First-principles data

DFT (r2SCAN) run on amorphous InGaZnO₄ cooled from the melt at 3 K/ps, 15 O atoms (those within 4 Å of the defect) at an O vacancy holding one H (charge -1; as H on metal; the missing O was bonded to 3 Ga; nearest metals Ga at 1.9 Å, Ga at 2.4 Å, Ga at 2.5 Å, Ga at 2.7 Å and Zn at 3.4 Å) (remark: not checked against measurements; a learned potential made the glass; it may ionize in a larger cell; metals trap two of the electrons, and in HSE06 such forms are almost never as stable as charge +1; without the cell's charged background, about 0.2 eV higher per unit of positive charge) finished: mean initial-state O 1s core-level shift (CLS) in binding energy vs. the same atoms without the defect = -0.06 eV